DFT results

Compound	Symmetry	System	Theory	Formation energy per atom [eV/atom]	experiment
NaAu₃Al₂	No. 191	-	PBE	-0.37	-
TbPd₃Ge₄	No. 12	-	r2SCAN	-0.52	-
ordered CsBa₀.₅Ca₀.₅Cl₃	No. 225	-	HSE06	-2.44	-
V₃B₂P₂	No. 194	spin-unpolarized	r2SCAN	-0.86	-
Au2CrO4	I41/amd	-	PBE	-0.94	-
La₅Os₂Bi	No. 140	spin-unpolarized	PBE	-0.39	-
KHSO4	P21/m	-	r²SCAN+rVV10	-1.70	KHSO4 (Pbca): formation enthalpy -1158 kJ/mol (298.15 K)
K2VO(O2)2F	Pnma	-	r2SCAN	-1.93	-
Ti₄MoC₅	No. 87	-	r2SCAN	-0.82	-
K₂B₂S₃O₁₃	No. 5	-	r2SCAN	-1.86	-
NaAg(CO3)2	I4/m	-	r2SCAN	-1.16	-
La2MgMnO6	P21/c	-	r2SCAN	-3.19	-
BaAu₃Ge	No. 129	-	r2SCAN	-0.58	-
Cr₂(HF₂)F₅	No. 39	-	r²SCAN+U	-2.75	-
Fe₂SbO₆	No. 136	-	r²SCAN+U	-1.53	-
Fe₂ScO₄	No. 74	-	PBE	-1.98	-